Simulation summary

isolated slab with 6 metal-atom layers built from bulk P21/c Hf0.5Zr0.5O2 in the (-111) orientation, Hf and Zr in alternate planes, with 2 H2O taken up on each face, doped with 1 Ti for Hf per 44 Å² cell, dopants in the outermost cation layer at the face with the higher vacuum level before doping / LDA on r2SCAN+rVV10 geometries (remark: not checked against measurements) / dopant formation energy with rutile TiO2 as source and monoclinic HfO2 as sink: 0.191 eV per Ti